Computed values

Ba2Rh3AuSn4 [P-4m2] by r²SCAN → d_NN(Rh–Sn) 2.67 Å, d_NN(Au–Sn) 2.74 Å, d_NN(Ba–Rh) 3.53 Å
Rb2HgCdSb2 [P-6m2] by r²SCAN+rVV10 → d_NN(Cd–Sb) 2.79 Å, d_NN(Hg–Sb) 2.79 Å, d_NN(Rb–Hg) 3.86 Å